First-principles data

[evGW0@r²SCAN] rhombohedral WSTe (space group R3m, no. 160), freestanding sheet, 1 ML: computed smallest direct gap = 2.656 eV
[HISS] IrAsTe, (010) film, about 12 Å thick, with S for the outermost Te: ionization potential = 6.2 eV
[DFT-r2SCAN] hexagonal Ti₄InN₂S (space group P-6m2, no. 187), neutral sulfur monovacancy (VS), cell size N_atoms = 32: mean outward shift of the defect site's first shell of neighbours = 0.013 Å, largest shift of a host atom = 0.036 Å
[vdW-DF2] cubic Cs₂RbGaF₆ (space group Fm-3m, no. 225), selenium-for-fluorine substitution (SeF), sublattice concentration 1/18 (remark: doubtful: it includes the strain energy of another functional's geometry): substitution energy = 5.8 eV